Simulation summary

C3H6N8O (space group P21/c); r2SCAN+rVV10; E_f -0.1 eV/atom
RhLaBr (space group R3̄m); r2SCAN+rVV10; E_f -1.4 eV/atom
Pb2LaAgS4 (space group Cmcm); r2SCAN+rVV10; E_f -1.1 eV/atom
C9H12Cl2N4 (space group P-1); r2SCAN+rVV10; E_f -0.2 eV/atom
C₁₉H₁₅N₃O (space group P1̄); r2SCAN+rVV10; E_f 0.0 eV/atom
FrHPO₃F (space group P1̄); r2SCAN; E_f -2.3 eV/atom
RbNp2Cl6 (space group P-1); r2SCAN+rVV10; E_f -2.3 eV/atom
K3Mg2CdF9 (space group P-3m1); r2SCAN; E_f -3.3 eV/atom
Cu₃Ni₂Eu (space group P6/mmm); r2SCAN; E_f -0.1 eV/atom
Rh₄ZrCa₃ (space group P4/mmm); r2SCAN; E_f -0.5 eV/atom
NpTlGeSe₃ (space group P2₁/m); r2SCAN+rVV10; E_f -0.9 eV/atom
Pt₂SrSb₂ (space group P4/nmm); r2SCAN; E_f -0.8 eV/atom
NiSc₂Ge₂ (space group P4/mbm); r2SCAN; E_f -0.8 eV/atom
LaMgNiFeO6 (space group Pc); r2SCAN+U; E_f -2.2 eV/atom
NpAuCl₆ (space group P1̄); r2SCAN+rVV10; E_f -1.4 eV/atom
VTiMnSe₂S₂ (space group Cm); r2SCAN; E_f -1.3 eV/atom